Simulation summary

## the gas-phase dissociation CH2=CF → CF + CH2, parent molecule: 1-fluorovinyl radical
B2GP-PLYP-D3(BJ)//ωB97X-D3(BJ) results
remark: not checked against measurements
bond strength (BDE, 0 K): 5.30 eV

## the reaction SiCl2I2* → SiCl2I* + I* on Si/Ti-terminated C54-TiSi2(131) (axes a < b < c)
r²SCAN+rVV10//rev-vdW-DF2 results
remark: the same calculation in rev-vdW-DF2 missed its lab check; it probably has a faster way to split
Ea,app (from the gas-phase reactant): -2.53 eV

## reaction Co(Me-amd)* → Co(CH3NC(CH3)NCH2)* + H* on Co/Si-terminated CoSi2(110), Me-amd: N,N'-dimethylacetamidinate
rev-vdW-DF2 results
remark: this method missed its lab check
activation barrier relative to the adsorbed reactant: 0.80 eV

## gas-phase reaction InH2(NHtBu) → InH + tBuNH2
CCSD(T)//PBE0-D3(BJ) results
remark: not checked against measurements
reaction enthalpy at 298 K: 17.1 kJ mol⁻¹

## reaction Ni(tmeda)Cl2* → Ni(CH3N(CH2)CH2CH2N(CH3)CH3)Cl2* + H* on Ni/Si-terminated NiSi(111) precovered with 2.6 Si per nm², 1.54 nm² cell, tmeda: tetramethylethylenediamine
rev-vdW-DF2 results
stretched C-H bond length in the TS geometry (bond breaking): 2.07 angstrom
ν_imag of the transition state (magnitude, slab frozen): 514 cm-1
Q_ads^TS (Bader, net): -0.52 e
ZPE(TS) − ZPE(reactant state): -0.20 eV

## gas-phase reaction CH3NHCH2CH2N(CH3)CH3 → CH3N(CH2)CH3 + CH3NHCH2
a collision-limit estimate on ωB97M-V//PBE0-D3(BJ) with Lindemann falloff results
remark: not checked against measurements
lg(k_upper / s⁻¹) at 300 °C, 100 Pa of N₂: -6.3

## InGaZnO4 (P2/m), Mn on Ga's site, with its cations ordered, in its lowest form at each charge
hybrid DFT (HSE06) results
remark: the supercell may bias an open shell's anisotropy; not checked against measurements
defect level E(0/-1) − Ev, hydrostatic strain with ΔV/V₀ = -1.5%: 2.955 eV
defect level E(0/-1) − Ev, hydrostatic strain with ΔV/V₀ = +1.5%: 2.801 eV
Fermi level above EV at which the stable charge state changes between 0 and -1, with -2% biaxial strain in the (001) plane: 2.955 eV
CTL (0/-1) referenced to the valence band edge at -1% strain, uniaxial loading along [100]: 2.873 eV
CTL (0/-1) referenced to the valence band edge at +1% strain, uniaxial loading along [100]: 2.885 eV

## beta-SiC, Te_C center, in the q = +2 charge state
DFT (r2SCAN) results
separation between the tellurium atom and each of its 4 nearest silicon atoms: 2.34 angstrom
spring constant along the Te–Si axis for each of the 4 nearest Si atoms: 14.7 eV/Å²

## α-cristobalite SiO₂(101) slab terminated by 4.9 single Si–OH groups per nm² of surface, etch step (*NH)(*O)2SiF + HF(g) + NH3(g) → (*NH)(*O)SiF2 + *OH + NH3(g) (HF breaking the Si-O back bond, with NH3 as the proton's relay; NH in place of one of the site's O neighbours), cell area 1.63 nm²
HSE06-D3(BJ)//r²SCAN+rVV10 with a ωB97M-V cluster correction results
remark: not checked against measurements
energy of reaction for infinitely separated reactants and products: 0.23 eV
relative energy of the adsorbed product state (separated reactants = 0): -0.31 eV

## amorphous multicomponent oxide with In, Ga and Zn cations in a mole ratio of 2:3:1, In atom (bonded to 6 O; 2.64 Å from the defect) at interstitial H (charge +1; as a hydroxyl; nearest metals Ga at 2.6 Å, In at 2.6 Å, Ga at 2.7 Å, In at 2.8 Å and In at 3.0 Å)
LAK on r²SCAN geometries results
remark: such values missed their lab check, which had only other elements; a learned potential made the glass
¹¹⁵In NMR quadrupolar coupling parameter C_Q: 187 MHz

## bare Ir(111), C atom (in C4H13NSi2; bonded to 3 H and Si; one of 4 alike) of reacted SiMe3(NHSiMe3) (split into C4H13NSi2 (on Ir) and 2 × CH3 (on Ir)), coverage 0.98 per nm²
r²SCAN ΔSCF on r²SCAN+rVV10 geometries results
remark: not checked against measurements; other products may be lower
initial-state part of the C 1s shift (relative to C bonded to 3 H and Si in gaseous SiMe3(NHSiMe3), after adding the adsorbate-free surface's work function): 1.80 eV

## otherwise clean Ge(001)-2×1, strained by −3.0% in its plane, reaction H* + H* → H2(g) (recombinative desorption) at neighbouring atoms of two dimers in one row (Ge-H and Ge-H), 2.41 nm² cell
r²SCAN+rVV10 results
remark: not checked against measurements; a state with two lone dangling bonds may have a lower, spin-polarized form; includes a rearrangement after desorption
desorption energy of the gaseous product: -0.21 eV

## Te-substitutional Ti in freestanding ML 2H-MoTe₂
r²SCAN+rVV10 + spin-orbit coupling results
remark: the same atoms are lower as another defect; such values missed their lab check
acceptor level (0/-) above Ev: 1.08 eV
acceptor level (0/-) below Ec: -0.04 eV
(0/-1) charge transition level relative to the vacuum level: -3.87 eV

## gaseous GeFCl3, name: trichlorofluorogermane
binary-encounter-Bethe (BEB) theory on Hartree-Fock orbitals with an ωB97M-V threshold results
remark: not checked against measurements
electron-impact ionization rate constant (Maxwellian EEDF, Te = 2 eV): 9.6e-17 m³/s
electron-impact ionization rate constant (Maxwellian EEDF, Te = 3 eV): 1.2e-15 m³/s
electron-impact ionization rate constant (Maxwellian EEDF, Te = 5 eV): 1.1e-14 m³/s
electron-impact ionization rate constant (Maxwellian EEDF, Te = 10 eV): 6.9e-14 m³/s

## HfO₂ (P2₁/c), laterally constrained uniaxial deformation normal to (001), baddeleyite structure, a < b < c, monoclinic angle β = 100°
DFT (PBEsol) results
tensile stress (true) at 1.2% extension: 3.42 GPa
tensile stress (true) at 3% extension: 8.87 GPa
tensile stress (true) at 4.5% extension: 13.0 GPa
tensile stress (true) at 6% extension: 16.7 GPa
tensile stress (true) at 7.5% extension: 19.1 GPa
tensile stress (true) at 8.2% extension: 19.3 GPa

## gas-phase ion-pair formation e⁻ + Ru(allyl)I(CO) → Ru(allyl)(CO)⁺ + I⁻ + e⁻
ωB97M-V//ωB97X-D3(BJ) results
remark: not checked against measurements
thermodynamic threshold (T = 0 K): 6.74 eV

## diamond-cubic Ge (Fd-3m) with 3.12% of its atoms replaced by Sb (1.4×10²¹ cm⁻³), non-SOC calculation, ordered array of neutral impurities, host at its undoped r2SCAN lattice constants, conduction band edge defined at L
LAK on r²SCAN geometries results
remark: not checked against measurements
v_doped/v_undoped (band velocity at the Fermi surface, supercell folding corrected): 1
spectral weight of the unfolded band at the Fermi surface: 97 %
antimony admixture in the band at the Fermi energy: 7.4 %
projected weight of the undoped band on the atom to be replaced, at the Fermi surface: 3.1 %

## substitutional S on the Ni site at the Σ5(310)[001] symmetric tilt grain boundary of CsCl-type NiAl, solute coverage 1.29 atoms/nm²
RPBE results
remark: not checked against measurements
segregation energy from the same sort of site in bulk NiAl (negative if bound) at the most stable site: -1.54 eV

## ZB InP, La_In center, 1 × 10²⁰ neutral defects per cubic centimeter
PBEsol (partly with r²SCAN force constants) + T-matrix and Boltzmann transport results
remark: the same calculation in r2SCAN missed its lab check; from a small supercell, whose images affect the defect strongly
mean defect-induced phonon scattering rate at 0.5 THz: 0.57 ns⁻¹
mean defect-induced phonon scattering rate at 1 THz: 130 ns⁻¹
mean defect-induced phonon scattering rate at 1.5 THz: 84 ns⁻¹
mean defect-induced phonon scattering rate at 2 THz: 50 ns⁻¹
mean defect-induced phonon scattering rate at 3 THz: 2.8 ns⁻¹

## B-substituted GaAs (F-43m, Ga-site dopant fraction 6.25%, dopant concentration 1.4×10²¹ cm⁻³), non-SOC calculation, ordered array of neutral impurities, host at its undoped r2SCAN lattice constants
LAK on r²SCAN geometries results
remark: the same calculation in HSE06 missed its lab check
calculated bandgap shift upon doping, measured between the host-like band edges: -0.181 eV

## c-In₂O₃, Pᵢ center
r²SCAN with HSE06 band edges results
remark: a lower state may be missing; an unsure finite-size correction; the host's gap may be too narrow
transition level (5+/3+) above Ev: 2.01 eV
transition level (5+/3+) below Ec: 0.59 eV

## gaseous Mo(SiH3)I3
PBE0-D3(BJ)//ωB97X-D3(BJ) results
remark: the singlet is spin-contaminated, so the true gap may be twice this
ΔE(triplet → singlet): 34.5 kJ mol⁻¹

## clean (100)-oriented TiN surface, reaction [C4H3S]* + Ru(tmm)(CO)3 → [C4H3S]Ru(tmm)(CO)2* + CO (Ru(tmm)(CO)3 = tricarbonyl(trimethylenemethane)ruthenium) at a full inhibitor layer of thiophene (bound by thiophene → C4H3S* + ½ H2; 3.9 per nm²), surface cell area 1.78 nm²
optB88-vdW//r²SCAN+rVV10 results
remark: not checked against measurements
ETS − E(separated reactants): 0.88 eV
surface reaction barrier starting from the adsorbed state: 1.74 eV
reaction energy with the products still adsorbed, referenced to the separated reactants: 0.56 eV
reaction energy including product desorption, relative to the separated reactants: 0.59 eV

## gaseous AlMe(CF3), name: methyl(trifluoromethyl)aluminium
ωB97X-D3(BJ) results
shortest Al–C bond length (central atom to ligand): 1.956 angstrom
longest center-to-ligand Al–C distance: 2.052 angstrom
∠C–Al–C: 112 deg

## dissociative (e,2e) ionization of gas-phase GaH₂(AsH₃) to AsH₃⁺ and neutral GaH₂
B2GP-PLYP-D3(BJ)//ωB97X-D3(BJ) results
remark: not checked against measurements
thermodynamic threshold (T = 0 K): 10.04 eV

## gaseous GaMe2F⁻, doublet, anion of: fluorodimethylgallium
ωB97X-D3(BJ) results
charge on the Ga atom from Hirshfeld population analysis (HPA): 0.09 e
q_Hirshfeld per Me ligand: -0.33 e
charge on the F atom from Hirshfeld population analysis (HPA): -0.43 e
Hirshfeld atomic spin population of gallium: 0.73
Hirshfeld spin population on each methyl ligand: 0.11
Hirshfeld atomic spin population of fluorine: 0.04

## clean Co(0001), C atom (in C7H10Pt; bonded to 3 C and Pt) of reacted Pt(MeCp)Me3 (split into C7H10Pt (on Co) and 2 × CH3 (on Co)), at a coverage of 1.19/nm²
r²SCAN ΔSCF on r²SCAN+rVV10 geometries results
remark: its lab check passed, but had no case like this; other products may be lower
C 1s core-level binding energy (CLBE, Fermi-level reference, aligned to one measured peak): 284.22 eV

## hexagonal InN, Sb_In center, q = +2, defect density 1×10²⁰ cm⁻³, RTA at 300 K, without phonon-carrier scattering
HSE06 (partly with r²SCAN force constants) + T-matrix and Boltzmann transport results
remark: the same calculation in r2SCAN missed its lab check on dopants that give free carriers; the defect's scattering is probably a little low
phonon frequency at 50% cumulative lattice thermal conductivity: 1.9 THz
MFP at the 50% point of the phonon thermal conductivity accumulation function: 370 nm

## α-AlF₃(011̄2) (CN = 5 site), reaction Al* + 3 F* + 2 Zn(C2H5)2(g) → Al vacancy + AlF(C2H5)2(g) + 2 ZnF(C2H5)(g) at a top Al atom (originally bonded to 5 F), 1.92 nm² supercell
ωB97M-V//r²SCAN+rVV10 results
remark: r2SCAN+rVV10 missed its lab check on which materials etch
overall reaction energy, normalised to the number of atoms removed: 6.82 eV

## gas-phase dissociation Si(NH2)(NMe2) → Si(NMe2) + NH2
r²SCAN-D4//ωB97X-D3(BJ) results
remark: not checked against measurements
bond strength (BDE, 0 K): 3.97 eV

## wurtzite Ga₀.₇₅Sc₀.₂₅N alloyed with La at 4.17% of the cation sites, fully relaxed Ga₃₄Sc₁₂La₂N₄₈ supercell, one special quasi-random structure
DFT (LDA) results
remark: not checked against measurements
electromechanical coupling factor kt²: 9.0 %

## scission of surface-bound Al(CH₃)ClI into surface-bound AlClI and CH₃ on the Al termination of θ-CuAl₂(001)
harmonic transition-state theory on optB88-vdW//rev-vdW-DF2 results
remark: the same calculation in rev-vdW-DF2 missed its lab check on barriers
decadic logarithm of the forward rate coefficient in s⁻¹ at 200 °C: 3.6
decadic logarithm of the forward rate coefficient in s⁻¹ at 300 °C: 5.1
decadic logarithm of the forward rate coefficient in s⁻¹ at 400 °C: 6.1
log10 of the reverse rate coefficient in s⁻¹ per surface site at 300 °C, for unit coverages of the reacting species: 6.1
log10 of the probability of reaction per surface impingement from the gas at 300 °C: 0.0